Formula; Space group; Method; Electron band mass [m_0]
ordered In0.375Ga0.25Al0.375N; No. 6; r²SCAN; 0.19
ordered Na0.5K0.5NbO3; No. 146; LDA; 0.60